Computed values

rev-vdW-DF2 gives SrMg2PtGa (I4mm) a density of electronic states g(E) within roughly 0.2 eV on either side of the Fermi level of 0.540 states/eV per atom.
sX-LDA predicts that α′-Ag3In (Pm-3m) has a density of electronic states g(E) within roughly 0.2 eV on either side of the Fermi level of 0.264 states/eV per atom and an average band velocity magnitude at E<sub>F</sub> of 14.14 10⁵ m/s.